First-principles data

With DFT-HSE06, we obtain for silicon at the hafnium position complexed with an oxygen vacancy (Si_Hf–V_O) in baddeleyite-type hafnium oxide (remark: some electrons of Si_Hf–v_O(-4) may be the host's own) a metastable ε(3−/4−) − E_v of 5.08 eV and a metastable E_c − ε(3−/4−) of 0.61 eV. Calculations on a Sr2As(110) slab (I4/mmm, no. 139) (a half layer of Sr termination above SrAs) with r²SCAN+rVV10 yield a work function φ of 2.15 eV. With r²SCAN+rVV10 with HSE06 band edges, we obtain for Er on Ga's site in zinc-blende GaSb (F-43m) (in the growth that favours it most) a defect formation energy E^f for a mid-gap Fermi level of 2.22 eV. Calculations on nitrogen at the oxygen position (N_O) in A-lanthanum oxide with DFT-HSE06 (remark: the host may rearrange around N_O(+7); N_O(+7) may not be converged) yield a metastable ε(7+/6+) − E_v of 0.89 eV and a metastable E_c − ε(7+/6+) of 4.42 eV.